Al<sub>5</sub>Co<sub>4</sub>Mn (space group P4/mmm) by GGA-PBEsol -> lattice constant a 2.819 Å, lattice constant c 14.45 Å, density 6.153 g/cm³, mean distance to the nearest neighbour 2.452 Å, shortest distance between two atoms 2.442 Å